DFT-PBEsol gives S_{N} (next to 3 Mo and 3 Ru) in trigonal TiMo2RuN4 [#164] (1 of 16 replaced) an electronic density of states near the Fermi level (within about 0.4 eV) of 0.600 states/eV per atom.